Calculated properties

[r²SCAN+rVV10] Ga2AlSb3 (space group P31m), Sn substituting for Al, 1 in 6 (remark: doubtful): energy of substitution = 1.11 eV
[PBEsol] EuCdPb (space group P6_3mc, #186): near-E_F spin polarization = 92.27 %, maximum spin magnetic moment on a single atom = 6.887 μ_B
[PBEsol] V5Ru6Zn (space group Cmmm): elastic-constant Debye temperature T_D = 467.5 K
[r²SCAN-L] Nb2Pd9Bi (space group P4/mmm, #123), Sc substituting for Nb, sublattice concentration 1/4: mean density of states in a window of roughly ±0.4 eV centred on E_F = 0.562 states/eV per atom
[PBEsol] Gd2Ni12As7 (space group P-6, #174), La substituting for Gd (18-fold site), sublattice concentration 1/4: lattice parameter a = 9.260 angstrom, length of lattice vector c = 3.820 angstrom, ⟨d_NN⟩ (dopant site, 18-fold coordination) = 3.111 angstrom, relative change in volume per atom = 0.983 %
[r²SCAN] K3Nb2BiO9 (space group P-3m1, #164), neutral Nb vacancy, 30-atom cell, chemical potentials of the pure elements: E_f = 17.66 eV
[optB88-vdW] Sr2P (001) surface (space group Fd-3m, #227), film thickness 12.5 Å: work function = 2.69 eV
[SCAN] ordered AlAs0.6Sb0.4 (010) surface (space group Imm2, #44), film thickness 10.4 Å: ionization potential = 5.29 eV